r²SCAN run on amorphous GaZnO_x (Ga/Zn = 1/2), O atom (bonded to 4 Zn; 2.88 Å from the defect) at an O vacancy holding one H (charge -1; as H on metal; the missing O was bonded to 4 Zn; nearest metals Zn at 1.6 Å, Zn at 1.8 Å, Zn at 1.9 Å, Zn at 2.1 Å and Zn at 2.9 Å) (remark: such values missed their lab check; a learned potential made the glass; it may ionize in a larger cell; metals trap two of the electrons, and in HSE06 such forms are almost never as stable as charge +1) finished: ¹⁷O QCC (C_Q) = 2.08 MHz, asymmetry parameter η of the electric field gradient tensor = 0.83
r²SCAN run on amorphous oxide with a metal composition of In:Ga:Zn = 5:1:6, O atom (bonded to 2 In and 1 Zn at 1.94 to 2.03 Å), quenched structure 4, no defects (remark: such values missed their lab check; a learned potential made the glass) finished: ¹⁷O QCC (C_Q) = 5.15 MHz, asymmetry parameter η of the electric field gradient tensor = 0.48